Calculated properties

Sr2Ir2GaSn [P4mm] by HSE06 -> D(E) averaged from about 0.2 eV below to about 0.2 eV above EF 0.443 states/eV per atom
Pd4Au [C2/m] by r²SCAN -> D(E) averaged from about 0.2 eV below to about 0.2 eV above EF 1.641 states/eV per atom